Crystal; Symmetry; Method; Result
In3Ga4AlN8; Pm; DFT (LDA); orientationally averaged effective hole mass (harmonic average) 0.337 m_e
hexagonal Lu₂AsTe; P6₃/mmc, no. 194; PBEsol+SOC; density of electronic states g(E) within roughly 0.2 eV on either side of the Fermi level 0.419 states/eV per atom
tetragonal LaAgO; P4/nmm, no. 129; DFT (r2SCAN); computed energy gap 0.00 eV
orthorhombic FeNi₅Pt; Imm2, no. 44; MS-PBEl; net spin moment 0.96 μ_B/atom